Simulation summary

| compound | symmetry | case | theory | remark | electron effective mass [electron masses] |
|---|---|---|---|---|---|
| monoclinic HfO2 | - | biaxially strained by -2.25% in the (001) plane | PBEsol | - | 1.21 |
| LaCN2Cl | P2_1/m, No. 11 | biaxially strained by -3.6% in the (001) plane | vdW-DF | - | 1.61 |
| rocksaline WMgN2 | - | - | PBEsol | doubtful | 0.46 |
| CoK5SeO2 | P4/mmm, No. 123 | - | r²SCAN | - | 0.74 |
| ZrTi2Pt3Si3 | P3m1 | +2% biaxial strain in the (0001) plane, other dimensions held | PBEsol | - | 0.50 |
| Sn2HfGeO8 | Cmmm, No. 65 | - | r²SCAN | - | 0.30 |
| C6H4N2O4 | P2_1/c, No. 14 | - | HSE06+D3 | - | 2.67 |
| C16H6F4N2O2 | P2_1/c, No. 14 | at p = 2 GPa | HISS | - | 3.81 |
| SnBr2I2 | C2/c, No. 15 | at p = 1 GPa | LDA | doubtful | 0.66 |
| Mn2SrF6 | P-31m, No. 162 | - | mBJ | doubtful | 6.51 |
| In2MgSiO6 | R-3, No. 148 | fixed MgY2SiO6 cell | TASK | - | 0.35 |
| KSeO4 | P-1, No. 2 | +2.25% [100] uniaxial strain | PBEsol | - | 1.42 |
| LiIBr2 | R-3m | - | PBEsol | - | 0.33 |
| PbHgSe2 | Pnma | - | r²SCAN | - | 0.25 |
| monoclinic fergusonite NbLuO4 | - | -1% [010] uniaxial strain | r2SCAN+SOC | - | 1.82 |
| ZnPb3STe3 | R3m, No. 160 | - | r²SCAN | - | 0.48 |
| C26H8F4N4S2 | P2_1/c, No. 14 | at p = 1 GPa | HSE06+D3 | doubtful | 1.71 |
| Si2HCl5 | P21/c | +2.4% uniaxial strain along [001] | r2SCAN+D3(BJ) | doubtful | 2.24 |
| HfCs2ClBr5 | I4mm, No. 107 | - | r²SCAN | doubtful | 1.59 |
| KMnCl3 | Pm-3m | - | LDA | doubtful | 3.06 |
| ordered K0.5Li0.5NbSe3 | R3, No. 146 | - | PBEsol | - | 0.91 |
| Cu2SiSe3 | Cc, No. 9 | - | AK13 | - | 0.22 |
| La2ScAlSe6 | Fm-3m | - | AM05 | - | 0.53 |
| GeClF3 | Cmc2_1, No. 36 | at p = 3 GPa | TASK | - | 0.87 |
| ScOBr | Pmmn, No. 59 | - | r2SCAN+D3(BJ) | doubtful | 1.62 |
| KSnP | P63mc | - | r²SCAN | doubtful | 0.34 |
| MoTa2O8 | Cmm2, No. 35 | - | PBEsol | - | 0.64 |
| scheelite SrWO4 | I41/a | +1.5% shear strain between [001] and [100] | vdW-DF | - | 2.55 |
| CAl4Cl6O | R3m | at 1 GPa | HSE06+D3 | doubtful | 1.10 |
| C10H10F6ClN2P | C2/m, No. 12 | - | LDA | doubtful | 3.92 |
| ZrS2O6 | P-3m1 | - | LDA | - | 0.90 |
| cubic perovskite PbCsCl3 | - | - | SCAN | - | 0.27 |